Calculated properties

CoPtNi₂Si₄ in #6, +2% uniaxial strain along [100]
functional: BLYP
theoretical band gap Eg: 0.00 eV

MoCu₂B₄ in #71, +1.5% uniaxial strain along [010]
functional: r2SCAN meta-GGA
V/N: 9.0 Å3/atom

Cs2NaNF6 in Fm-3m
functional: DFT (PBEsol)
V/N: 15.1 Å3/atom

Au₂CuZn in #123
functional: GAM
E_form: -0.12 eV/atom

V₂MoO₆ in #162
functional: r2SCAN meta-GGA
mass density: 5.366 g/cm³
nearest-neighbor distance averaged over all atoms: 1.955 Å
a: 4.861 Å
lattice parameter c: 4.443 Å
average distance from the V site to its 6 nearest neighbors: 1.954 Å

Sc₄Al₃Ge in #25
functional: r2SCAN meta-GGA
E_form: -0.55 eV/atom

InB₂As₃ in #176
functional: r2SCAN+rVV10
E_form: 0.35 eV/atom

SbNO in #24, -1.5% uniaxial strain along [001]
functional: HLE17
average electron effective mass: 0.70 m₀

C12H16CdN2O8 in C2/m, at 4.5 GPa
functional: HSE06+D3(BJ)
theoretical band gap Eg: 4.48 eV

RuCu₃Al₅ in #119, +1.2% uniaxial strain along [100]
functional: PET-OMat-S (machine-learned potential)
strain energy per atom: 0.443 meV/atom
uniaxial tensile stress (negative in compression): 0.773 GPa

PbZn₃S₄ in #160
functional: r2SCAN meta-GGA
hole effective mass mh* harmonically averaged over directions: 0.572 m₀

ScIn₃S₆ in #155, R32 order with 50% unlike pairs
functional: r2SCAN meta-GGA
remark: doubtful
hole effective mass mh* harmonically averaged over directions: 0.912 m₀

Mg₂VO₃ in #12
functional: PET-OMat-S (machine-learned potential)
remark: doubtful: the cell is unstable against strain in DFT
bulk modulus: 148 GPa

TaW₄Cr₄ in #139
functional: SevenNet-0 (machine-learned potential)
elastic stiffness c44: 39.52 GPa
VRH Poisson's ratio: 0.432
longitudinal sound speed in the polycrystalline material: 4.713 km s⁻¹
polycrystalline transverse sound velocity: 1.635 km s⁻¹
ΘD (elastic): 227.8 K

CrMoP₈ in #5
functional: PET-OMat-S (machine-learned potential)
bulk modulus: 122 GPa

FeVO₄-IV
functional: BLYP
remark: doubtful: it includes the strain energy of another functional's geometry
E_form: -2.10 eV/atom
experimental value: FeVO4 (P-1): formation enthalpy = -277.72 kcal/mol (298 K)

Ni₂Pd₄Ge₃ in #38, -2% biaxial strain in the (001) plane
functional: DFT (PBEsol)
electronic density of states near the Fermi level (within about 0.2 eV): 0.321 states/eV per atom
strain energy per atom: 5.065 meV/atom
average of the two in-plane principal stresses (tension taken as positive): -2.784 GPa

CdRhH₆ in #148
functional: SevenNet-0 (machine-learned potential)
remark: doubtful: it relaxed to a cell whose proportions differ from the given one's by over 8%; without LO-TO splitting
highest optical phonon frequency at Γ: 1676 cm⁻¹

Sn₃CdS₄ in #221, -2.4% biaxial strain in the (001) plane, other dimensions held
functional: r2SCAN meta-GGA
electronic density of states near the Fermi level (within about 0.2 eV): 0.131 states/eV per atom
strain energy per atom: 15.53 meV/atom
average of the two in-plane principal stresses (tension taken as positive): -4.512 GPa

AgP₃O₈ in #12
functional: r2SCAN meta-GGA
V/N: 11.8 Å3/atom

Pt₃In in #139
functional: r2SCAN meta-GGA
a: 4.080 Å
lattice parameter c: 7.833 Å
mass density: 17.83 g/cm³
nearest-neighbor distance averaged over all atoms: 2.828 Å
shortest In nearest-neighbour distance: 2.828 Å
maximum distance from In to its first-shell neighbors: 2.885 Å
experimental value: Pt3In (yixunite, Pm-3m): density = 18.33 g/cm³

NbCr6Ge6 in P6/mmm
functional: r2SCAN meta-GGA
V/N: 13.5 Å3/atom

ordered TiTa₀.₅Nb₀.₅CoAl₅ in #139
functional: DFT-LDA
remark: doubtful: it includes the strain energy of another functional's geometry
E_form: -0.27 eV/atom

K₄Cd₄As₂BiSb in #107, -1.2% biaxial strain in the (110) plane
functional: PET-OMat-S (machine-learned potential)
V/N: 31.0 Å3/atom